According to DFT (r2SCAN), As2 Be1 (space group No. 15) has a thermal-expansion term (dE_g/dT)_TE at 300 K of -0.01 meV/K, a zero-point lattice expansion (ZPLE) contribution to the band gap ZPR of -4 meV and a thermal expansion contribution to the band gap renormalization at 300 K (including zero-point expansion) of -6 meV.